Calculated properties

Task: estimate the r²SCAN+rVV10 result for the reaction Si-H + H2 → Si-H + H2 of one molecule with one Si-H bond in hydrogenated amorphous silicon carbonitride (a-SiCN:H, 39 at.% H, Si36N22C28H54 cell) (at one 1.48 Å bond picked as typical, with the attacked Si bonded to 1 H, 1 N and 2 C, and the leaving H to 1 Si, at the transition state) (remark: the glass is a bond-switching model; other bonds change too).
Answer: imaginary normal-mode frequency with the remainder of the glass matrix immobilized 1148 cm⁻¹, distance between the attacked Si and the leaving H 1.76 angstrom, internuclear distance r between the target silicon and the molecule's hydrogen atom that attacks it 1.69 angstrom, r(attacking H···transferred H) 1.17 angstrom and interatomic distance from the departing H to the transferring H 0.95 angstrom

Q: What does r²SCAN+rVV10 give for the reaction Si-CH3 + NH3 → Si-NH2 + CH4 of one molecule with one Si-CH3 bond in hydrogenated amorphous silicon carbide (SiC:H) with 42% H (modelled as Si40C44H60) (at one 1.89 Å bond picked as typical, with the attacked Si bonded to 4 C, and the leaving C to 3 H and 1 Si at angles of 111°, 111° and 112° to the bond, at the transition state) (remark: the glass is a bond-switching model)?
A: The imaginary normal-mode frequency with the remainder of the glass matrix immobilized is 396 cm⁻¹, the distance between the attacked Si and the leaving C is 2.93 angstrom, the Si–N_mol distance at the attacked Si is 1.94 angstrom, the distance between the attacking molecule's nitrogen and the transferring hydrogen is 1.05 angstrom and the internuclear distance r from the migrating H to the leaving-group C is 1.80 angstrom.